First-principles data

monoclinic RbKAuAs [#11] | r2SCAN meta-GGA | volume 31.2 Å3/atom
Rh5Co [Cmmm] | DFT (PBEsol) | volume 13.0 Å3/atom